Q: What does hybrid DFT (HSE06) give for Li2Ca2SbAs (Pmc2_1)?
A: The calculated band-gap energy is 1.55 eV.

Q: What does r2SCAN+rVV10 give for PbLaS (Pmmn)?
A: The ρ is 7.52 g/cc, the energy above the convex hull of competing phases is 60 meV atom⁻¹, the energy of cohesion is 5.07 eV/atom and the electronic density of states at the Fermi level N(EF) is 0.23 per eV per atom.

Q: What does DFT (r2SCAN) give for K4CuCl5 (P2/c)?
A: The bulk modulus B0 is 15 GPa.

Q: What does DFT (r2SCAN) give for alpha-NaVO3 (C2/c)?
A: The magnetization M is 0.00 μB/atom.

Task: estimate the DFT (r2SCAN) result for Ba8Ta16PoO24(PO3)(PO4)15 (P1).
Answer: mean atomic volume 14.3 A^3/atom

Q: What does PBE0 give for Zr2Ru2C3 (C2/m)?
A: The E_form is -0.47 eV/atom.

Task: estimate the DFT (r2SCAN) result for ScTi2O (P4/nmm).
Answer: ρ 4.51 g/cc, energy above the convex hull of competing phases 51 meV atom⁻¹, energy of cohesion 5.62 eV/atom and electronic density of states at the Fermi level N(EF) 0.78 per eV per atom

Task: estimate the DFT (r2SCAN) result for LiNi2Sn2 (P-3m1).
Answer: mean atomic volume 16.4 A^3/atom

Task: estimate the DFT (r2SCAN) result for Nb2FeNiSi2 (Pmc2_1).
Answer: average energy of a set of vacancies 2.14 eV

Task: estimate the r2SCAN, against HSE06's band edges result for a H interstitial defect (H_{i}) in NiHfS2 (P3m1).
Answer: ΔE_form(H_i, q = +1) at the VBM 2.06 eV

Task: estimate the DFT (r2SCAN) result for the NbFeSn(30-32) surface (P-62m).
Answer: surface energy σ 1.36 J m-2

Q: What does r2SCAN+U give for V3O7 (I212121)?
A: The mean atomic volume is 16.8 A^3/atom.

Q: What does DFT (r2SCAN) give for the Sc2Hf2ZrSi3(011) surface (Cmcm)?
A: The work function is 3.62 eV.

Q: What does r2SCAN+rVV10 give for In6IrO12 (R-3)?
A: The E_form is -1.65 eV/atom.

Task: estimate the DFT (r2SCAN) result for KTi2O4 (Pmmn).
Answer: E_form -3.02 eV/atom

Q: What does DFT (r2SCAN) give for calcite-type aluminium orthoborate (R-3c)?
A: The ρ is 3.60 g/cc, the energy above the convex hull of competing phases is 2 meV atom⁻¹ and the energy of cohesion is 6.62 eV/atom.

Q: What does DFT (r2SCAN) give for Fe5Co3 (Im-3m)?
A: The bulk modulus B0 is 207 GPa.

Q: What does DFT (r2SCAN) give for Na3LiMo6Se8 (R-3)?
A: The bulk modulus B0 is 47 GPa.

Q: What does DFT (LDA) give for Mg6Nb21C26 (Fm-3m)?
A: The E_form is -0.39 eV/atom.

Task: estimate the DFT (r2SCAN) result for the Ba8Sn3Sb4O24(131) surface (Cmmm) (remark: may be polar).
Answer: surface energy σ 1.26 J m-2

Q: What does r2SCAN+rVV10 give for Ga2GeTe (I-42d)?
A: The mean atomic volume is 26.1 A^3/atom.

Task: estimate the DFT (r2SCAN) result for AgTi12B6O6N6 (P-62m).
Answer: mean atomic volume 10.4 A^3/atom

Task: estimate the r2SCAN+rVV10 result for trisodium arsenide (Cmcm).
Answer: ρ 2.38 g/cc and energy of cohesion 2.03 eV/atom
When Na3As (hexagonal, P63/mmc) is measured, the density is 2.328 g/cm³.

Q: What does DFT (r2SCAN) give for ThRh (Cmcm)?
A: The E_form is -1.00 eV/atom.
Experimentally, it has a formation enthalpy of -232.6 kJ/mol (orthorhombic, 298 K).